First-principles data

1. Cu2MgO4 (I41/a), element: Mg: r²SCAN+U, harmonic RMS displacement of Mg along one axis at 298 K (r2SCAN+U) 0.094 angstrom